First-principles data

We ran DD-r2SCAN on a Ba atom occupying a Hf lattice site paired with an O vacancy defect (Ba_Hf–Vac_O) in monoclinic hafnia in No. 14 (3-fold Hf-coordinated O site, mean distance 2.08 Å, total magnetic moment 1 μB for q = -1 and 0 μB for q = -2) and found that its (2−/1−) defect level above the top of the valence band is 5.71 eV and its (2−/1−) defect level below the bottom of the conduction band is 0.87 eV. We ran r2SCAN on a P atom occupying a Si lattice site paired with a Si vacancy defect (P_Si–Vac_Si) in zincblende SiGe (chemically ordered alloy, total spin moment of 2 μ_B in the -1 charge state and 1 μ_B in the -2 charge state) (remark: the same atoms are lower as another defect; the spin is unsure; this method missed its lab check) and found that its (2−/1−) defect level above the top of the valence band is 0.63 eV and its (2−/1−) defect level below the bottom of the conduction band is 0.15 eV. When a P atom occupying a Si lattice site paired with a N vacancy defect (P_Si–Vac_N) in β-silicon nitride (3-fold Si-coordinated N site, mean distance 1.74 Å, total magnetic moment 0 μB for q = -2 and 1 μB for q = -3) is calculated with DD-r2SCAN (remark: it has rearranged away from the named sites), the (3−/2−) defect level above the top of the valence band is 4.43 eV and the (3−/2−) defect level below the bottom of the conduction band is 2.52 eV. When a Cr atom occupying an Al lattice site (Cr_Al) in YAG garnet (16a site, CN = 6 (O), d_avg = 1.92 Å) is calculated with DD-RSH-CAM (remark: less sure for a partly filled d or f shell; the host's gap may be too wide; this method missed its lab check), the (0/1+) defect level above the top of the valence band is 1.96 eV and the (0/1+) defect level below the bottom of the conduction band is 6.12 eV. When a Rh atom occupying a Hf lattice site (Rh_Hf) in HfZrO4 (HZO) in No. 2 (ordered alloy) is calculated with HSE06 (remark: less sure for a partly filled d or f shell; a charge may not be stable; the host's gap may be too narrow), the (2−/1−) defect level above the top of the valence band is 4.06 eV, the (2−/1−) defect level below the bottom of the conduction band is 1.39 eV, the (3−/2−) defect level above the top of the valence band is 4.16 eV and the (3−/2−) defect level below the bottom of the conduction band is 1.29 eV. When Cr atom adsorbed on the surface of a freestanding 1T-PtSe2 monolayer is calculated with r2SCAN+rVV10 + SOC (remark: the same atoms are lower as another defect; such values missed their lab check), the (0/1+) defect level above the top of the valence band is 0.51 eV, the (0/1+) defect level below the bottom of the conduction band is 0.89 eV, the ε(+1/0) − E_vac is -5.25 eV, the (1−/0) defect level above the top of the valence band is 1.20 eV, the (1−/0) defect level below the bottom of the conduction band is 0.20 eV and the ε(0/-1) − E_vac is -4.55 eV. When a Pt interstitial (Pt_i) in As2Se3 (arsenic selenide) in No. 12 is calculated with r2SCAN+rVV10 with HSE06 band edges (remark: a lower state may be missing; spin-orbit coupling matters here, and is left out; less sure for a partly filled d or f shell; this method missed its lab check), the (0/2+) defect level above the top of the valence band is 0.39 eV, the (0/2+) defect level below the bottom of the conduction band is 0.67 eV, the (2−/0) defect level above the top of the valence band is 0.58 eV and the (2−/0) defect level below the bottom of the conduction band is 0.48 eV. When interstitial Zn in rhombohedral LaAlO3 in R-3c is calculated with HSE06 (remark: a lower state may be missing; r2SCAN misplaces the host's 4f levels; the host's gap may be too narrow; this method missed its lab check), the (1+/2+) defect level above the top of the valence band is 4.31 eV and the (1+/2+) defect level below the bottom of the conduction band is 1.17 eV. When a single interstitial Ni atom in a-LaAlO3 (mean of per-cell minimum-energy sites) is calculated with r2SCAN (remark: not checked against measurements; a learned potential made the glass), the (2+/3+) defect level above the top of the valence band is 0.31 eV, the (1+/2+) defect level above the top of the valence band is 2.23 eV and the (0/1+) defect level above the top of the valence band is 2.59 eV. We ran DD-RSH-CAM on Pb on Mo's site in 3R-MoS2 in R3m (remark: spin-orbit coupling matters here, and is left out) and found that its (1−/0) defect level above the top of the valence band is 0.29 eV, its (1−/0) defect level below the bottom of the conduction band is 1.03 eV, its (2−/1−) defect level above the top of the valence band is 0.76 eV and its (2−/1−) defect level below the bottom of the conduction band is 0.56 eV. When an Al atom occupying a Si lattice site paired with a Zr atom occupying a Si lattice site (Al_Si–Zr_Si) in α-quartz silica in No. 154 (ground-state configuration in each charge state) is calculated with HSE06 (remark: the pair may not be bound; not checked against measurements), the (1−/0) defect level above the top of the valence band is 1.57 eV, the pressure derivative of the (0/-1) level position above the valence-band maximum is 31 meV/GPa and the d(E_C − E_T)/dp, 0/-1 level is 74 meV/GPa. When an As atom occupying an O lattice site (As_O) in alpha-aluminum oxide (overall spin moment 0 μB when the defect charge is +5, 1 μB when it is +4) is calculated with DD-r2SCAN (remark: it has rearranged away from the named sites; an unsure charge correction), the (4+/5+) defect level above the top of the valence band is 3.05 eV and the (4+/5+) defect level below the bottom of the conduction band is 7.10 eV. When Ga on In's site in bixbyite In2O3 in Ia-3 (in its lowest form at each charge) is calculated with HSE06 (remark: not checked against measurements), the (0/1+) defect level above the top of the valence band is 0.23 eV, the pressure derivative of the (+1/0) level position above the valence-band maximum is -13 meV/GPa and the d(E_C − E_T)/dp, +1/0 level is 50 meV/GPa. When a Pt atom occupying a Pb lattice site (Pt_Pb) in galena (lead(II) sulfide) is calculated with HSE06 (remark: spin-orbit coupling matters here, and is left out; less sure for a partly filled d or f shell; a charge may not be stable; this method missed its lab check), the (0/2+) defect level above the top of the valence band is 0.05 eV and the (0/2+) defect level below the bottom of the conduction band is 0.75 eV. We ran r2SCAN+rVV10 + SOC on Ca adatom on a freestanding 2H-WSe2 monolayer (remark: such values missed their lab check) and found that its (1+/2+) defect level above the top of the valence band is -0.13 eV, its (1+/2+) defect level below the bottom of the conduction band is 1.54 eV, its ε(+2/+1) − E_vac is -5.22 eV, its (0/1+) defect level above the top of the valence band is 0.96 eV, its (0/1+) defect level below the bottom of the conduction band is 0.45 eV and its ε(+1/0) − E_vac is -4.13 eV. We ran HSE06 on a Ta interstitial (Ta_i) in Al8SbAs7 in No. 216 (ordered alloy) (remark: a lower state may be missing; spin-orbit coupling matters here, and is left out; less sure for a partly filled d or f shell; this method missed its lab check) and found that its (1+/2+) defect level above the top of the valence band is 0.89 eV, its (1+/2+) defect level below the bottom of the conduction band is 0.77 eV, its (0/1+) defect level above the top of the valence band is 1.36 eV and its (0/1+) defect level below the bottom of the conduction band is 0.30 eV. We ran r2SCAN on an Au atom occupying a Zn lattice site (Au_Zn) in wurtzite zinc oxide in No. 186 (ground-state configuration in each charge state) (remark: not checked against measurements) and found that its (0/1+) defect level above the top of the valence band is 0.04 eV, its pressure derivative of the (+1/0) level position above the valence-band maximum is -33 meV/GPa and its d(E_C − E_T)/dp, +1/0 level is 44 meV/GPa. We ran r2SCAN with HSE06 band edges on Ba on Al's site in zinc-blende AlP in F-43m (remark: not converged with the cell's size; a charge may not be stable; an unsure finite-size correction; this method missed its lab check) and found that its (1+/3+) defect level above the top of the valence band is 0.00 eV and its (1+/3+) defect level below the bottom of the conduction band is 2.28 eV. We ran DD-r2SCAN on a Mg atom occupying a Si lattice site paired with a C self-interstitial (Mg_Si–C_i) in 4H-silicon carbide (cubic-like Si lattice site (k), N↑ − N↓ = 1 at charge +1 and 0 at charge 0 (moments in μB), local-minimum but not lowest-energy structure at charge +1) and found that its (0/1+) defect level above the top of the valence band is 0.38 eV and its (0/1+) defect level below the bottom of the conduction band is 3.12 eV. We ran HISS on a Be atom occupying a Ga lattice site paired with a Mg atom occupying a Ga lattice site (Be_Ga–Mg_Ga) in hexagonal gallium nitride (overall spin moment 1 μB when the defect charge is -1, 0 μB when it is -2) (remark: the pair isn't bound at some charges; this method missed its lab check) and found that its (2−/1−) defect level above the top of the valence band is 1.31 eV and its (2−/1−) defect level below the bottom of the conduction band is 2.75 eV. When a Zr atom occupying a Ga lattice site paired with an O vacancy defect (Zr_Ga–Vac_O) in monoclinic gallium(III) oxide (Ga site: 6-fold O coordination, mean distance 2.00 Å, O site: 3-fold Ga coordination, mean distance 1.87 Å, net moment 0 μB (q = +1) and 1 μB (q = 0)) is calculated with DD-r2SCAN (remark: the pair isn't bound at some charges), the (0/1+) defect level above the top of the valence band is 4.79 eV and the (0/1+) defect level below the bottom of the conduction band is 0.75 eV. When a Re atom occupying an Al lattice site (Re_Al) in YAl3N4 in No. 8 (alloy with ordered site occupancy, 2a crystallographic site with 4 adjacent nitrogen atoms, 1.96 Å away on average) is calculated with r2SCAN with HSE06 band edges (remark: spin-orbit coupling matters here, and is left out; less sure for a partly filled d or f shell; an unsure finite-size correction; the host's gap may be too narrow), the (3+/4+) defect level above the top of the valence band is 0.79 eV, the (3+/4+) defect level below the bottom of the conduction band is 2.92 eV, the (2+/3+) defect level above the top of the valence band is 1.15 eV and the (2+/3+) defect level below the bottom of the conduction band is 2.56 eV. We ran HSE06 on an As atom occupying a Mg lattice site (As_Mg) in Mg3CdTe4 in No. 215 (ordered alloy) (remark: spin-orbit coupling matters here, and is left out; a charge may not be stable; the host's gap may be too narrow) and found that its (2−/1−) defect level above the top of the valence band is 2.73 eV and its (2−/1−) defect level below the bottom of the conduction band is 0.02 eV. When an Y atom occupying a Zr lattice site paired with a H interstitial (Y_Zr–H_i) in zircon (ZrSiO4) (ground-state configuration in each charge state) is calculated with HSE06 (remark: the pair may not be bound; not checked against measurements), the (2−/0) defect level above the top of the valence band is 5.10 eV, the pressure derivative of the (0/-2) level position above the valence-band maximum is 6 meV/GPa and the d(E_C − E_T)/dp, 0/-2 level is 22 meV/GPa. When an Au atom occupying an In lattice site (Au_In) in InAl7N8 in No. 8 (ordered alloy) is calculated with DD-RSH-CAM (remark: spin-orbit coupling matters here, and is left out; less sure for a partly filled d or f shell), the (0/1+) defect level above the top of the valence band is 1.77 eV, the (0/1+) defect level below the bottom of the conduction band is 3.44 eV, the (1−/0) defect level above the top of the valence band is 2.53 eV, the (1−/0) defect level below the bottom of the conduction band is 2.69 eV, the (2−/1−) defect level above the top of the valence band is 3.17 eV and the (2−/1−) defect level below the bottom of the conduction band is 2.05 eV. When an extra Ni atom in amorphous MgAl2O4 (mean over cells' lowest sites) is calculated with DD-PBE0 on r2SCAN geometries (remark: not checked against measurements; a learned potential made the glass; charge or spin leaves the guest in some cells; this method may prefer other sites), the (2+/3+) defect level above the top of the valence band is 0.97 eV. We ran HISS on a Na atom occupying an Al lattice site (Na_Al) in wurtzite aluminum nitride (overall spin moment 2 μB when the defect charge is +2, 3 μB when it is +1) (remark: the spin is unsure; may be a broken-symmetry spin state; this method missed its lab check) and found that its (1+/2+) defect level above the top of the valence band is 0.59 eV and its (1+/2+) defect level below the bottom of the conduction band is 6.02 eV. We ran HSE06 on Si on O's site in MgAl2O4 spinel in Fd-3m (remark: an unsure finite-size correction; the host's gap may be too narrow) and found that its (4+/5+) defect level above the top of the valence band is 1.42 eV and its (4+/5+) defect level below the bottom of the conduction band is 5.76 eV. We ran HSE06 on Se on Si's site next to interstitial Ni in diamond cubic Si in Fd-3m (net spin 0 μB at charge +2 and 1 μB at charge +1) and found that its (1+/2+) defect level above the top of the valence band is 0.48 eV and its (1+/2+) defect level below the bottom of the conduction band is 0.67 eV. When substitutional Pt on the S site in freestanding 1T-SnS2 monolayer is calculated with HSE06 (remark: one charge is never the lowest in HSE06 (negative U); such values missed their lab check), the (1+/2+) defect level above the top of the valence band is 1.04 eV, the (1+/2+) defect level below the bottom of the conduction band is 1.49 eV, the ε(+2/+1) − E_vac is -6.41 eV, the (0/1+) defect level above the top of the valence band is 0.45 eV, the (0/1+) defect level below the bottom of the conduction band is 2.07 eV and the ε(+1/0) − E_vac is -6.99 eV. We ran r2SCAN on a single interstitial Co atom in a-Y2Si2O7 (mean of per-cell minimum-energy sites) (remark: not checked against measurements; a learned potential made the glass) and found that its (2+/3+) defect level above the top of the valence band is 0.41 eV, its (1+/2+) defect level above the top of the valence band is 2.72 eV and its (1−/1+) defect level above the top of the valence band is 3.52 eV. We ran HISS on a N-on-B antisite defect (N_B) in BN (boron nitride) in No. 216 (total spin moment of 1 μB in the -1 charge state and 0 μB in the -2 charge state, with a metastable structure in the -1 charge state) (remark: this method missed its lab check) and found that its (2−/1−) defect level above the top of the valence band is 5.08 eV and its (2−/1−) defect level below the bottom of the conduction band is 1.57 eV.